Fe2TiO5 in Cmcm, +3% biaxial strain in the (100) plane by CHGNet 0.3.0 (machine-learned potential) → energy relative to the unstrained cell 9.736 meV/atom, mean in-plane stress, positive in tension 3.902 GPa
rhombohedral Bi2Se3 in R-3m, +3% biaxial strain in the (0001) plane by LDA → energy relative to the unstrained cell 13.41 meV/atom, mean in-plane stress, positive in tension 2.549 GPa
Cd₄SeTe₃ in Pmm2, biaxial ε_∥ = -3%, (100) plane by r²SCAN (remark: doubtful) → energy relative to the unstrained cell 13.55 meV/atom
Al4PAs2Sb in Pm, -0.75% biaxial strain in the (010) plane by GGA-PBEsol → energy relative to the unstrained cell 1.199 meV/atom, mean in-plane stress, positive in tension -1.041 GPa